Simulation summary

adatom of H on the S face on free-standing monolayer WSSe (Janus 2H) | hybrid DFT (HSE06) (remark: the same atoms are lower as another defect; such sites, shapes and spins missed their lab check) | height of the H atom above the sheet's outer atomic plane (charge 0): 1.12 Å | Bader charge of the H atom (charge 0): 0.02 e | net spin moment (charge -1): 0.0 μB | distance from the H atom to its nearest neighbour, S (charge -1): 1.42 Å | height of the H atom above the sheet's outer atomic plane (charge -1): 1.14 Å | Bader charge of the H atom (charge -1): -0.06 e
adatom of H on free-standing monolayer WSe2 (2H) under 2% biaxial tension | hybrid DFT (HSE06) (remark: the same atoms are lower as another defect; such sites, shapes and spins missed their lab check) | height of the H atom above the sheet's outer atomic plane (charge 0): 1.15 Å | Bader charge of the H atom (charge 0): -0.08 e | net spin moment (charge -1): 0.0 μB | distance from the H atom to its nearest neighbour, Se (charge -1): 1.60 Å | height of the H atom above the sheet's outer atomic plane (charge -1): 1.18 Å | Bader charge of the H atom (charge -1): -0.19 e
H adatom defect in free-standing monolayer WS2 (2H phase) | hybrid DFT (HSE06) (remark: such sites, shapes and spins missed their lab check) | height of the H atom above the sheet's outer atomic plane (charge 0): 1.10 Å | Bader charge of the H atom (charge 0): 0.02 e | net spin moment (charge -1): 0.0 μB | distance from the H atom to its nearest neighbour, S (charge -1): 1.42 Å | height of the H atom above the sheet's outer atomic plane (charge -1): 1.12 Å | Bader charge of the H atom (charge -1): -0.07 e